Formula, Space group, Case, Theory, Remark, Result
amorphous In-Ga-Zn-O (In:Ga:Zn = 2:1:2), -, "Zn atom (bonded to 5 O at 1.96 to 2.49 Å), defect-free, melt-quenched sample 4", r2SCAN, such values missed their lab check; a learned potential made the glass, ⁶⁷Zn C_Q -19.7 MHz; η_Q 0.47
a-InGaZnO₄ cooled at a rate of 270 × 10¹² K/s, -, "O atom (bonded to 1 In and 3 Zn; 3.31 Å from the defect) at an O vacancy holding two H (charge +2; as one H on metal and a hydroxyl; the missing O was bonded to 1 In, 1 Ga and 2 Zn; nearest metals Ga at 1.8 Å, In at 2.1 Å, Zn at 2.4 Å, Zn at 2.5 Å and In at 3.5 Å)", LAK on r²SCAN geometries, such values missed their lab check; a learned potential made the glass, C_Q (e²qQ/h) of ¹⁷O 2.59 MHz
LaAl₄, I4/mmm, DFT-r2SCAN optimised crystal structure, HSE06, -, v_F (Fermi-surface average) 7.87 ×10⁵ m/s
periclase (magnesium oxide), -, "Sn atom occupying a Mg lattice site, minimum-energy configuration at every charge state", HSE06, not checked against measurements, "change in defect formation energy at -1.5% volumetric strain under hydrostatic deformation, charge state +2, Fermi level at the VBM 133 meV; change in defect formation energy at +1.5% volumetric strain under hydrostatic deformation, charge state +2, Fermi level at the VBM -127 meV; change in defect formation energy at -2% biaxial strain in the (001) plane for charge state +2, with the Fermi level at the VBM 353 meV; change in defect formation energy at +2% biaxial strain in the (001) plane for charge state +2, with the Fermi level at the VBM -171 meV; ΔE_f (q = +2, E_F = E_VBM) at -1% strain under uniaxial stress along [110] 122 meV; ΔE_f (q = +2, E_F = E_VBM) at +1% strain under uniaxial stress along [110] 35 meV"
one Pt atom on free-standing 1L 1H-MoS₂ with a 21.8°-misoriented 5-7 tilt boundary with S-S bonds, -, -, r²SCAN+rVV10, not checked against measurements; leaving the opening costs more, activation energy for penetration of the sheet from the site where it lands 1.08 eV; energy barrier for passing through the monolayer from its lowest-energy site 1.83 eV
diamond cubic Si, Fd-3m, Co on Si's site, r²SCAN with HSE06 band edges, this method missed its lab check on levels, no-phonon line energy for electron trapping by the defect in charge state +1 0.81 eV
Si2N2O, Cmc21, "Cr on Si's site, in its lowest form at each charge", DD-r²SCAN, not checked against measurements, "(−/2−) thermodynamic transition level above the valence band edge 5.94 eV; shift per unit pressure of the (-1/-2) defect level measured from the valence band edge, E_T − E_V 33 meV/GPa; shift per unit pressure of the (-1/-2) trap depth measured from the conduction band edge, E_C − E_T 31 meV/GPa"
Hf5NiSb3, P63/mcm, r2SCAN structure, r²SCAN + Boltzmann transport with a constant mean free path, this method missed its lab check; the mean Hall coefficient's sign depends on the scattering that is assumed; so anisotropic that a polycrystal's value can lie far from the mean, "ordinary Hall effect (OHE) coefficient in a weak a-axis magnetic field at 295 K (negative for electrons) 3.55 ×10⁻¹⁰ m³/C; R_H (ordinary, B → 0, B ∥ c, T = 295 K, negative if electron-like) 1.32 ×10⁻¹⁰ m³/C; direction-averaged ordinary low-field Hall coefficient R_H at 295 K (negative for electrons) 2.81 ×10⁻¹⁰ m³/C"